First-principles data

## cubic ordered In<sub>0.25</sub>Al<sub>0.75</sub>P in P-43m, substitutional niobium impurity at the aluminum site, ordered alloy
DD-RSH-CAM results
PL band width W(300 K) for electron capture by the +1 state: 0.25 eV

## tetragonal ordered In<sub>0.5</sub>Al<sub>0.5</sub>P in P-4m2, substitutional potassium impurity at the indium site
DD-RSH-CAM results
FWHM at 300 K of the luminescence from hole capture by a centre of charge -2: 0.32 eV

## cubic ordered Mg<sub>0.75</sub>Cd<sub>0.25</sub>Te in P-43m, substitutional gold impurity at the magnesium site, ordered alloy
DFT-HSE06 results
PL band width W(300 K) for electron capture by the 0 state: 0.27 eV

## luzonite-type Ga<sub>0.75</sub>Al<sub>0.25</sub>As, substitutional carbon impurity at the gallium site, ordered alloy
DD-RSH-CAM results
remark: this method missed its lab check on levels
FWHM at 300 K of the luminescence from hole capture by a centre of charge 0: 0.23 eV

## rhombohedral yttrium oxyfluoride in R-3m, substitutional iron impurity at the yttrium site
DD-RSH-CAM results
remark: this method missed its lab check on levels
FWHM at 300 K of the luminescence from hole capture by a centre of charge -1: 0.83 eV

## cubic ordered Mg<sub>0.125</sub>Zn<sub>0.875</sub>Se in F-43m, substitutional tin impurity at the zinc site, ordered compound, not a random alloy, Wyckoff site 4b, 4 × Se at d<sub>avg</sub> = 2.47 Å
DFT-HSE06 results
PL band width W(300 K) for electron capture by the +2 state: 0.39 eV

## tetragonal ordered Mg<sub>0.5</sub>Zn<sub>0.5</sub>Se in P-4m2, substitutional arsenic impurity at the zinc site, ordered alloy
DD-RSH-CAM results
FWHM at 300 K of the luminescence from hole capture by a centre of charge 0: 0.56 eV

## cubic zinc telluride (ZnTe) in F-43m, substitutional niobium impurity at the zinc site
DD-RSH-CAM results
FWHM at 300 K of the luminescence from hole capture by a centre of charge 0: 0.29 eV